Simulation summary

Formula, System, Functional, Remark, Result
gas-phase reaction Ga(nBu)Cl2 → GaHCl2 + C4H8, C4H8: 1-butene, ωB97M(2)//PBE0-D3(BJ), not checked against measurements, ΔH_298K for the reaction 123.0 kJ mol⁻¹
homogeneous gas reaction in which SiH2Cl2 and Al(C2H5)3 swap ligands to yield SiHCl2CH2CH3 and AlH(C2H5)2, -, PBE0-D3(BJ)//ωB97X-D3(BJ), not checked against measurements, 298 K reaction enthalpy -25.0 kJ mol⁻¹
the gas-phase reaction Si(vinyl)Cl3 → SiHCl3 + C2H2, -, PBE0-D3(BJ), not checked against measurements, ΔH_298K for the reaction 211.9 kJ mol⁻¹; reaction entropy at a temperature of 298 K and a pressure of 1 bar 139 J/(mol K)
homogeneous gas reaction in which HfF4 and SiH2Cl2 swap ligands to yield HfHF3 and SiHCl2F, -, PW6B95-D3(BJ)//ωB97X-D3(BJ), not checked against measurements, 298 K reaction enthalpy 71.2 kJ mol⁻¹
gas-phase reaction SiMe3(NHSiMe3) + H2O → SiMe3(OH) + SiMe3(NH2), -, CCSD(T)//PBE0-D3(BJ), not checked against measurements, ΔH_298K for the reaction -27.5 kJ mol⁻¹
gas-phase reaction MgBr2 + H2O → MgBr(OH) + HBr, -, CCSD(T)//PBE0-D3(BJ), not checked against measurements, ΔH_298K for the reaction 76.9 kJ mol⁻¹
the gas-phase reaction Al(N(CH3)2)2F → Al(N(CH3)2)2 + F, -, RPBE//PBE0-D3(BJ), not checked against measurements, ΔH_298K of reaction 625.6 kJ mol⁻¹
gas-phase protolysis Rh(EtCp)(CO)2 + HI → RhI(CO)2 + EtCpH, EtCpH: 1-ethylcyclopentadiene, PW6B95-D3(BJ)//ωB97X-D3(BJ), the same calculation in ωB97M-V missed its lab check on transition metals' reaction enthalpies, 298 K reaction enthalpy 69.0 kJ mol⁻¹